* elementary step SiFCH3* → SiCH3* + F* on the Si-terminated ZrSi2(021) surface, axes c < a < b: rev-vdW-DF2 (remark: this method missed its lab check; the barrier may be too low, as DFT didn't follow the whole path) Ea from the adsorbed reactant 0.48 eV
* splitting of adsorbed SiHCl3 into adsorbed SiHCl2 and one chlorine adatom on Si-terminated Mo3Si(110) with silicon predeposited at an areal density of 8.9 atoms/nm², supercell area of 1.35 nm²: r2SCAN+rVV10//rev-vdW-DF2 (remark: the same calculation in rev-vdW-DF2 missed its lab check on clean surfaces' barriers) Ea from the adsorbed reactant 0.77 eV, ETS − E(separately adsorbed products) 1.82 eV, transition-state energy relative to the gas-phase reactant 0.30 eV
* MoBr4* dissociation to MoBr3* + Br* on CO/Mo(110) with 10.7 CO species/nm², supercell area of 1.12 nm²: RPBE//rev-vdW-DF2 (remark: it may split as it lands; a ligand has nearly left the adsorbed molecule; the reactant is unbound in this method, so this means little) Ea from the adsorbed reactant 0.36 eV
* IrH(PF3)4* → Ir(PF3)4* + H* on Ir(111) precovered with 5.0 P/nm², supercell area of 1.61 nm²: r2SCAN+rVV10//rev-vdW-DF2 (remark: the same calculation in rev-vdW-DF2 missed its lab check on clean surfaces' barriers) Ea from the adsorbed reactant 1.46 eV, ETS − E(separately adsorbed products) 2.18 eV, transition-state energy relative to the gas-phase reactant 0.67 eV
* the reaction Al(CH3)(Cp)* → Al(CH3)* + (Cp)* on Al/Ru-terminated RuAl(110): RPBE//rev-vdW-DF2 (remark: an adsorbate's ring lies on the surface, and has nearly left its metal) Ea from the adsorbed reactant 0.09 eV
* reaction Ti(CH3)(NH2)Cp2* → Ti(CH3)Cp2* + NH2* on N/Ti-terminated TiN(100): RPBE//rev-vdW-DF2 (remark: the barrier may be too low, as DFT didn't follow the whole path; the top lies below the separated reactants or products) Ea from the adsorbed reactant 0.83 eV
* NiCl2* → NiCl* + Cl* on H-precovered Al/Ni-terminated NiAl(110) (12.8 H/nm²), supercell area of 0.94 nm²: r2SCAN+rVV10//rev-vdW-DF2 (remark: the same calculation in rev-vdW-DF2 missed its lab check on clean surfaces' barriers; the layer rearranges into a higher form than its reference, and a lower one may exist; the barrier may be too high, as the path starts above the reactants' lowest state; the saddle has no imaginary mode on a rigid slab) Ea from the adsorbed reactant 0.50 eV
* the reaction CpH* → (Cp)* + H* on Al-terminated Ni2Al3(10-11): r2SCAN+rVV10//rev-vdW-DF2 (remark: the same calculation in rev-vdW-DF2 missed its lab check) Ea from the adsorbed reactant 0.82 eV, transition-state energy relative to the gas-phase reactant -1.31 eV